Computed values

## (110)-oriented cubic Laves phase ScAl2 surface
r2SCAN results
work function: 4.16 eV

## (0001)-oriented Ta2CdC surface (P-3m1)
PBEsol results
work function: 4.45 eV

## (10-1)-oriented Sm4RhSn4 surface (C2/m)
r2SCAN results
work function: 3.20 eV

## (110)-oriented TaCoNi2 surface (Cmcm)
r2SCAN results
work function: 4.76 eV

## (100)-oriented NiIn8Se6 surface (Pnnm), ISPIN = 1
r2SCAN+rVV10 results
work function: 4.57 eV

## (0001)-oriented RePt2 surface (P-3m1)
r2SCAN+rVV10 results
work function: 5.06 eV

## (11-20)-oriented Mn2Ni3In surface (P-3m1)
r2SCAN results
work function: 4.58 eV

## HfSiSe (hafnium silicon selenide) (P4/nmm), (001) slab
r2SCAN results
work function: 4.75 eV